Q: What does transition-state theory on rev-vdW-DF2//r²SCAN+rVV10 give for the reaction Ta(NMe2)5 → C10H29N5Ta* + H* (by C-H scission; Ta(NMe2)5 = pentakis(dimethylamido)tantalum) at a full inhibitor layer of acetylacetone (enol) (bound by Hacac → C5H7O2* + ½ H2; 2.5 per nm²) on bare ruthenium(0001) (lateral cell area 1.57 nm², under 10 Pa of gas) (remark: not checked against measurements; a product has no bond to the surface, and might desorb; assumes that the H is carried off; with estimated vibrations)?
A: The log10(r_net / s⁻¹) per site at 150 °C, competing reactions neglected is -9.1, the log10(r_net / s⁻¹) per site at 250 °C, competing reactions neglected is -8.5 and the log10(r_net / s⁻¹) per site at 350 °C, competing reactions neglected is -8.2.

Task: estimate the transition-state theory on optB88-vdW//r²SCAN+rVV10 result for the reaction Mo(cht)(CO)3 → Mo(cht)(CO)2* + CO (Mo(cht)(CO)3 = tricarbonyl(cycloheptatriene)molybdenum) at a full inhibitor layer of acetic acid (bound by AcOH + OH* → C2H3O2* + H2O; 3.4 per nm²) on amorphous SiO2 with 4.1 OH per nm² (1.45 nm² cell, gas at 10 Pa) (remark: not checked against measurements; a spectator ligand has slipped on or left its metal; a structure isn't fully relaxed; from a constrained structure, not a true saddle; one patch of a glass that a learned potential made; the separated products may be too high; the slab has a lower form; with estimated vibrations).
Answer: log10(r_net / s⁻¹) per site at 150 °C, competing reactions neglected -17.2, log10(r_net / s⁻¹) per site at 250 °C, competing reactions neglected -14.1 and log10(r_net / s⁻¹) per site at 350 °C, competing reactions neglected -12.0

Task: estimate the transition-state theory on ωB97M-V//r²SCAN+rVV10 result for the reaction N-H* + AlHMe2 → N-AlMe2* + H2 (AlHMe2 = hydridodimethylaluminium) on amorphous Si3N4 with surface densities of 4.3 NH2 and 4.3 NH per nm² (lateral cell area 1.16 nm², under 10 Pa of gas) (remark: r2SCAN+rVV10 missed its lab check on sticking probabilities; a higher saddle may lie on the way; its edge-sharing tetrahedra may be unusually reactive; one patch of a glass that a learned potential made; the slab has a lower form).
Answer: log10(r_net / s⁻¹) per site at 150 °C, competing reactions neglected 2.8, log10(r_net / s⁻¹) per site at 250 °C, competing reactions neglected 4.3, log10(r_net / s⁻¹) per site at 350 °C, competing reactions neglected 4.4 and log10(r_net / s⁻¹) per site at 450 °C, competing reactions neglected 4.3

Task: estimate the transition-state theory on rev-vdW-DF2//r²SCAN+rVV10 result for the reaction O-[C3H9Si]* + GaCl3 → O-GaCl2* + [C3H9Si]Cl at a full inhibitor layer of (dimethylamino)trimethylsilane (bound by SiMe3(NMe2) + H* → SiC3H9* + C2H7N; 2.7 per nm²), less one molecule per cell, on OH-terminated amorphous Al2O3 (7.2 OH nm⁻²) (lateral cell area 1.11 nm², under 10 Pa of gas) (remark: not checked against measurements; one patch of a glass that a learned potential made; the slab has a lower form; with estimated vibrations).
Answer: log10(r_net / s⁻¹) per site at 150 °C, competing reactions neglected -10.2, log10(r_net / s⁻¹) per site at 250 °C, competing reactions neglected -5.7 and log10(r_net / s⁻¹) per site at 350 °C, competing reactions neglected -2.9

Q: What does transition-state theory on optB88-vdW//r²SCAN+rVV10 give for the reaction HfCp(OMe)3 → C8H13HfO3* + H* (by C-H scission; HfCp(OMe)3 = (cyclopentadienyl)trimethoxohafnium) at a full inhibitor layer of (dimethylamino)trimethylsilane (bound by SiMe3(NMe2) → SiC5H14N* + ½ H2; 2.0 per nm²) on bare tungsten(110) (lateral cell area 1.48 nm², under 10 Pa of gas) (remark: not checked against measurements; assumes that the H is carried off; the inhibitors move aside, over an unknown barrier; with estimated vibrations)?
A: The log10(r_net / s⁻¹) per site at 150 °C, competing reactions neglected is -7.5, the log10(r_net / s⁻¹) per site at 250 °C, competing reactions neglected is -7.5 and the log10(r_net / s⁻¹) per site at 350 °C, competing reactions neglected is -7.5.

Q: What does transition-state theory on r²SCAN+rVV10 give for the reaction HfCl4 → HfCl3* + Cl* at a full inhibitor layer of bis(dimethylamino)dimethylsilane (bound by SiMe2(NMe2)2 + H* → SiC4H12N* + C2H7N; 1.7 per nm²) on OH-terminated amorphous HfO2 (6.7 OH nm⁻²) (lateral cell area 1.19 nm², under 10 Pa of gas) (remark: not checked against measurements; includes a rearrangement of the surface; one patch of a glass that a learned potential made; the product can fall back, so it assumes a further step that takes 1 s; with estimated vibrations)?
A: The log10(r_net / s⁻¹) per site at 150 °C, competing reactions neglected is -10.8, the log10(r_net / s⁻¹) per site at 250 °C, competing reactions neglected is -8.5 and the log10(r_net / s⁻¹) per site at 350 °C, competing reactions neglected is -6.9.